r2SCAN ΔSCF on r2SCAN+rVV10 geometries predicts that a Ta atom (bonded to 5 Cl, and to Ge of the surface) of intact adsorbed TaCl5 on clean Si$_{0.5}$Ge$_{0.5}$(100)-p(2×2) with buckled dimers (θ = 0.82 nm⁻²) (remark: not checked against measurements; one random arrangement of the alloy; partly dissociated, with a bond stretched by over 18%; less sure, as electrons probably drifted into a level that the hole pulls down; less sure for a transition metal in a compound) has a Ta 4f7/2 CLS relative to Ta coordinated to 5 Cl in an isolated TaCl$_{5}$ molecule of -3.08 eV and a final-state component ΔE$_{final}$ of the Ta 4f7/2 shift from Ta bonded to 5 Cl in TaCl$_{5}$ gas of -2.68 eV.
r2SCAN ΔSCF on r2SCAN+rVV10 geometries gives a Ta atom (in C8H24N4Ta; bonded to 4 N, and to 2 O of the surface) of the adsorbed product of the step O-H* + Ta(NMe2)5 → O-Ta(NMe2)4* + HNMe2 on hydroxylated wurtzite ZnO(0001), with 5.6 bridging OH per nm² (coverage 0.92 per nm²) (remark: not checked against measurements; the slab has an unscreened polarization field; the product may have lower forms; less sure for a transition metal in a compound) a Ta 4f7/2 core-level binding-energy shift relative to Ta with 5 N neighbours in gaseous PDMAT of -1.83 eV, an initial-state part of the Ta 4f7/2 shift (relative to Ta bonded to 5 N in gaseous Ta(NMe2)5) of -1.01 eV and a final-state (screening) part of the Ta 4f7/2 shift (relative to Ta bonded to 5 N in gaseous Ta(NMe2)5) of -0.82 eV.